Simulation summary

## AgCoCuNiSn$_4$ [P2/m, #10], 1 + 1 superlattice
DFT-PBEsol results
formation energy from the elements: -0.11 eV per atom